[HSE06] trigonal Hf1 Mn1 Sb2 (No. 164): calculated VBM–CBM gap = 0.00 eV
[HSE06] orthorhombic Al4 Rh1 W3 (No. 65): calculated VBM–CBM gap = 0.00 eV